DFT results

formula	space group	system	method	remark	substitution energy [eV]
Pt12GaSn3	P4/mmm	Au substituting for Pt (site 2 of 5), 1 in 24	GGA-PBEsol	-	0.67
orthorhombic Hf3 N2 O3	No. 36	P incorporated on the N sublattice ($\mathrm{P_{N}}$) (3-fold site), 1-in-8 replacement	HSE	doubtful: it includes the strain energy of another functional's geometry	2.90
Fe4TiSi3	P4/mmm	Sn substituting for Si (site 1 of 3), 1 in 12	mBEEF	doubtful: it includes the strain energy of another functional's geometry	2.86
chalcopyrite CuGaS2	I-42d	Sc substituting for Cu, 1 in 10	r²SCAN	-	0.15
monoclinic Nb2 S8 Sn1 Ti1	No. 5	Bi incorporated on the Sn sublattice ($\mathrm{Bi_{Sn}}$), 1-in-4 replacement	r²SCAN	doubtful: it includes the strain energy of another functional's geometry	0.61
hexagonal B2 Ir3 U1	No. 191	Rh incorporated on the Ir sublattice ($\mathrm{Rh_{Ir}}$), 1-in-18 replacement	r²SCAN	doubtful: it includes the strain energy of another functional's geometry	-0.13
rhombohedral Ca2 Ga1 Mg3	No. 166	Sn incorporated on the Ga sublattice ($\mathrm{Sn_{Ga}}$), 1-in-4 replacement	r²SCAN	-	-0.53
monoclinic Al1 Ga1 In4 Sb6	No. 5	Si incorporated on the In sublattice ($\mathrm{Si_{In}}$) (site 2 of 4), 1-in-12 replacement	LDA	doubtful: it includes the strain energy of another functional's geometry	0.88
orthorhombic perovskite ZnGeO$_{3}$	-	In incorporated on the Ge sublattice ($\mathrm{In_{Ge}}$), 1-in-8 replacement	GGA-PBEsol	-	2.51
monoclinic As2 Nb1	No. 12	Zr incorporated on the Nb sublattice ($\mathrm{Zr_{Nb}}$), 1-in-16 replacement	PET-OMat-S (machine-learned potential)	-	-0.58
triclinic Cd3 Hg3 S5 Se1	No. 1	Ga incorporated on the Hg sublattice ($\mathrm{Ga_{Hg}}$) (site 1 of 3), 1-in-9 replacement	PET-MAD-S 1.6 (machine-learned potential)	-	-1.39
trigonal Mo2 Nb2 S7 Se1	No. 156	Br incorporated on the S sublattice ($\mathrm{Br_{S}}$) (site 1 of 7), 1-in-21 replacement	r2SCAN+D3(BJ)	-	-0.33
Sc4Ge2Sb	I-42d	As substituting for Sb, 1 in 4	PET-OMat-S (machine-learned potential)	-	-0.76
tetragonal O2 Ta1	No. 88	Sc incorporated on the Ta sublattice ($\mathrm{Sc_{Ta}}$), 1-in-8 replacement	r²SCAN	-	-2.94
triclinic Ba3 Cu2 Rb2 S10 Sb2	No. 2	As incorporated on the S sublattice ($\mathrm{As_{S}}$) (next to 1 Sb), 1-in-20 replacement	r²SCAN	-	2.54
tetragonal Ga2 Mg1 Pd4 Sc1	No. 123	Co incorporated on the Pd sublattice ($\mathrm{Co_{Pd}}$), 1-in-16 replacement	r²SCAN	-	1.17
tetragonal Mg2 Pt9 Y1	No. 123	Sn incorporated on the Mg sublattice ($\mathrm{Sn_{Mg}}$), 1-in-4 replacement	HSE	-	0.37
Ni3In2Se2	R-3m	N substituting for Se, 1 in 8	GGA-PBEsol	-	1.50
HfIrAl2	Cmcm	Au substituting for Ir, 1 in 8	r²SCAN	-	0.87
TaWMo2Se8	Imm2	Nb substituting for Mo, 1 in 4	r2SCAN+D3(BJ)	doubtful: the cells may differ in a second way, such as a distortion that only some of them made, so their differences needn't come from the stated change	-0.69
Al8C3N4	R-3m	H substituting for N (site 2 of 2), 1 in 12	GGA-PBEsol	-	4.65
rock-salt InAs	Fm-3m	Te substituting for As, 1 in 16	GGA-PBEsol	-	-0.42
orthorhombic Ag12 Au1 Sn3	No. 38	Ga incorporated on the Sn sublattice ($\mathrm{Ga_{Sn}}$) (site 1 of 2), 1-in-6 replacement	MACE-MPA-0 (machine-learned potential)	-	0.02
cubic Cr3 Si1	No. 223	As incorporated on the Cr sublattice ($\mathrm{As_{Cr}}$), 1-in-24 replacement	LDA	doubtful: it includes the strain energy of another functional's geometry	2.32